DFT results

rhombohedral AlF₃(101̄1) covered by hexagonal LiNbO₂(0001) | r2SCAN+rVV10 with HSE06 band edges | valence offset (film less substrate) 9.36 eV | conduction offset (film less substrate) 0.977 eV
cubic KHgF₃(100) on rhombohedral CuInO₂(011̄2) | r2SCAN+rVV10 | work of separation 1.48 J/m² | shortest distance across 2.09 Å | interface dipole 0.0582 eV
Pd(001) on top of Ca-terminated CaSnO₃(010) | r2SCAN+rVV10 | spacing 2.31 Å
cubic Pd(100) on cubic ZnAl₂O₄(110) | r2SCAN+rVV10 (remark: this method failed a lab check: work of separation) | work of separation 1.47 J/m²
Tm/GaAs(110) Schottky contact | DFT-r2SCAN | interface energy -3.34 J/m²
cubic PbTiO₃(100) covered by tetragonal BaTe₃(001) | r2SCAN+rVV10 with HSE06 band edges | valence offset (film less substrate) -0.557 eV | conduction offset (film less substrate) -1.88 eV
P42/nmc HgI2(001) on Pnna BiNbO4(100) | r2SCAN+rVV10 with HSE06 band edges | valence offset (film less substrate) 1.23 eV | conduction offset (film less substrate) -1.14 eV
Pa-3 SrN2O6(100) on R-3m NaLuS2(10-14) | r2SCAN+rVV10 | work of separation 0.456 J/m² | shortest distance across 2.33 Å | interface dipole 0.311 eV